Within HSE06, SnGaTi4 (space group P-6m2) ((11-20) plane strained biaxially by -4.5%) is found to have a theoretical band-gap energy of 0.00 eV. Pt3Nb (space group P6_3/mmc) was studied in MACE-MPA-0 (machine-learned potential), where its minimum optical phonon frequency ω_min at the Γ point (imaginary modes negative) equals 68.99 cm^-1. Ca4H6BrCl (space group C2/m) was studied in r2SCAN+D3(BJ), where its static relative permittivity equals 12.6. Al5Ru3 (space group P-6m2) was studied in PET-OMat-S (machine-learned potential), where its shear modulus (VRH average) equals 34.82 GPa, its modulus of elasticity (Hill average) equals 96.76 GPa, its elastic stiffness coefficient c11 equals 231.2 GPa, its elastic stiffness coefficient c12 equals 96.68 GPa, its elastic stiffness coefficient c13 equals 96.68 GPa and its elastic stiffness coefficient c33 equals 275.6 GPa. Within MACE-MPA-0 (machine-learned potential), HgZnTe2 (space group P-4m2) is found to have a minimum optical phonon frequency ω_min at the Γ point (imaginary modes negative) of 24.48 cm^-1. Within PET-OMat-S (machine-learned potential), In6PAs3Sb2 (space group P-4m2) is found to have a minimum optical phonon frequency ω_min at the Γ point (imaginary modes negative) of 31.81 cm^-1, an average κL at room temperature of 8.843 W/(m·K), a κL (⊥ c, 300 K) of 9.645 W/(m·K), a lattice thermal conductivity in the c direction at room temperature of 7.238 W/(m·K) and a lattice thermal conductivity (κxx + κyy + κzz)/3 at room temperature with one isotope per element of 8.864 W/(m·K). Within PET-MAD-S 1.6 (machine-learned potential), W5Ti3 (space group Im-3m) is found to have a minimum optical phonon frequency ω_min at the Γ point (imaginary modes negative) of 120.2 cm^-1. GeBiSe3 (space group P-31m) was studied in DSH, where its theoretical band-gap energy equals 1.01 eV. L12 Pd3V (uniaxially strained by +2.25% along [111], zero transverse strain) was studied in HSE06 (remark: not the ground state; doubtful; without LO-TO splitting), where its highest-frequency Γ mode without LO–TO splitting equals 193 cm^-1. Sn2AlCuO6 (space group R3) was studied in r2SCAN+rVV10, where its formation energy equals -1.91 eV/atom. Within r2SCAN+D3(BJ)-ATM, Ba2LaTaO6 (space group R-3) (-1% biaxial strain in the (0001) plane) is found to have a static relative permittivity of 46.6. Experimentally, unstrained Ba(La0.5Ta0.5)O3 (alloy) has a static permittivity of 37 (ceramic, microwave). Within LDA, Sc2S3 (scandium sesquisulfide) (space group C2/m) (uniaxial strain ∥ [010]: -2.25%) is found to have a theoretical band-gap energy of 0.80 eV. When unstrained Sc2S3 (Fddd) is measured, the band gap is 2.8 eV. Within PBEsol, CuPdCa2 (space group Fm-3m) is found to have a room-temperature resistivity of 12.8 μΩ·cm. Within PET-OMat-S (machine-learned potential), Be4Se3O (space group P-43m) (uniaxial strain ∥ [110]: +1%) is found to have an E(ε) − E(0) of 0.726 meV atom⁻¹ and a uniaxial stress σ (positive in tension) of 1.640 GPa. La3AlC (space group Pm-3m) was studied in WC, where its theoretical band-gap energy equals 0.00 eV. MgGeSnS3 (space group P3m1) was studied in HSE06, where its theoretical lowest direct band-gap energy E_dir equals 0.834 eV.